Q: What does HSE06 on r2SCAN geometries give for an O atom (bonded to 3 In; 3.81 Å from the defect) at an O vacancy (charge 0; the missing O was bonded to 2 In and 1 Ga; nearest metals Ga at 1.7 Å, In at 1.9 Å, In at 2.7 Å, In at 3.5 Å and In at 3.6 Å) in glassy InGaZnO4 (remark: such values missed their lab check; a learned potential made the glass)?
A: The C_Q(¹⁷O) is 4.84 MHz.

Task: estimate the rev-vdW-DF2 result for Cu(acac)2 adsorbed on Al-terminated θ-CuAl2(001) precovered with 1.1 acac per nm² (1.83 nm² cell, acac: acetylacetonate) (remark: it may split as it lands).
Answer: minimum Cu(ads)-Cu(surf) bond distance 2.38 Å, shortest Cu–Al bond length between adsorbate and surface 2.51 Å, shortest C–Al bond length between adsorbate and surface 2.09 Å, shortest O–Al bond length between adsorbate and surface 1.83 Å, longest carbon-carbon bond length in the adsorbate 1.52 Å and longest C-O bond length in the adsorbate 1.52 Å

Task: estimate the PBE0-D3(BJ)//ωB97X-D3(BJ) result for C2H4(g) + e⁻ → CH2⁻(g) + CH2(g) (parent molecule: ethylene) (remark: not checked against measurements).
Answer: reaction threshold energy from thermochemistry at 0 K 6.67 eV

Task: estimate the HSE06 on r2SCAN geometries result for an O atom (bonded to 1 In and 2 Ga; 2.31 Å from the defect) at an O vacancy holding two H (charge +2; as one H on metal and a hydroxyl; the missing O was bonded to 1 In and 2 Ga; nearest metals Ga at 1.8 Å, Ga at 1.9 Å, In at 2.4 Å, Ga at 3.4 Å and In at 3.8 Å) in amorphous ternary oxide containing indium and gallium in a mole ratio of 1 to 1 (remark: such values missed their lab check; a learned potential made the glass).
Answer: C_Q(¹⁷O) 4.55 MHz

Q: What does RPBE ΔSCF on r2SCAN+rVV10 geometries give for a surface Al atom (bonded to 6 Ni and 4 Al, and to N of the adsorbate; level with the adsorbate-free surface's top heavy atom) beside intact adsorbed Co(CO)3(NO) on bare NiAl (110) substrate (at a coverage of 1.08/nm²) (remark: its lab check passed, but had no case like this)?
A: The Al 2p3/2 binding energy shift relative to the substrate peak is 0.00 eV.

Task: estimate the r2SCAN+rVV10//rev-vdW-DF2 result for CH3OH on MnP-type RhSi(011), Si-terminated, in the b < a < c axis setting (remark: the same calculation in rev-vdW-DF2 missed its lab check).
Answer: adsorption energy E_ads (negative = bound) -1.04 eV and formation energy taking CH4(g), H2O(g) and H2(g) as reference states 0.24 eV

Q: What does r2SCAN+rVV10 give for the reaction BCl3(g) + H* → BCl2* + HCl(g) (exchange with a surface group; the two bonds swap partners) at a surface Ge atom on hydrogen-covered germanium (001) 2×1 surface (slab model with a 2.56 nm² lateral cell)?
A: The B-Ge internuclear distance across the new bond in the optimized product structure is 2.04 Å.

Task: estimate the G0W0@r2SCAN + r2SCAN relaxation energies result for W substituting for Al in Al3 N4 Y1 (space group Cm, no. 8) (ordered compound, not a random alloy, Wyckoff site 2a, 4 × N at d_avg = 1.96 Å) (remark: not converged with the cell's size; spin-orbit coupling matters here, and is left out; less sure for a partly filled d or f shell; a charge may not be stable; the host's gap may be too narrow; not checked against measurements).
Answer: ε(+/0) − E_v 2.92 eV